(0001)-oriented Ru with a (2×2) superstructure of hcp-bound O (one O per four surface Ru atoms), reaction H2 → H* + H* (with one H going to the surface's O), in-plane cell area 1.01 nm²
functional: r2SCAN+rVV10
remark: not checked against measurements
energy change from isolated reactants to adsorbed products, surface annealed: -0.44 eV